Computed values

With PET-OMat-S (machine-learned potential), we obtain for Mn$_4$Co$_2$GaSi (P-4m2) ((001) biaxial strain, ε = +1.2%) a volume of 12 Å³ per atom.

Calculations on In$_3$Ga$_4$PAs$_6$ (Cm) with GFN1-xTB (tight binding) yield a volume of 24 Å³ per atom.

With MACE-MPA-0 (machine-learned potential), we obtain for MnV2B4 (Immm) a volume of 8 Å³ per atom.

Calculations on Co$_3$Si (P6$_3$/mmc) (+3% uniaxial strain parallel to [0001]) with PET-OMAD-S (machine-learned potential) yield a volume of 10 Å³ per atom.

Calculations on KLuO2 (P63/mmc) (at 20 GPa) with DFT-r2SCAN yield a volume of 13 Å³ per atom.

Calculations on ordered Sr$_{2.5}$Ca$_{0.5}$Cd$_2$ (P4/mmm) with DFT-PBEsol yield a volume of 34 Å³ per atom.

With DFT-PBEsol, we obtain for FeCo$_3$Pt (P2$_1$/m) (under an applied pressure of 12 GPa) a volume of 11 Å³ per atom.

Calculations on LaRuCrSi$_2$ (I-4m2) with DFT-r2SCAN yield a volume of 18 Å³ per atom.

Calculations on CH4N2Se (P4/nmm) with HSE06+D3(BJ) yield a volume of 12 Å³ per atom.

With PET-OMat-S (machine-learned potential), we obtain for V$_{11}$Fe (Immm) a volume of 13 Å³ per atom.

Calculations on Ca$_3$SeO$_6$ (R-3) with LAK yield a volume of 12 Å³ per atom.

Calculations on CuAuInAlTe$_4$ (I-4) ((110) biaxial strain, ε = -0.8%) with optPBE-vdW yield a volume of 31 Å³ per atom.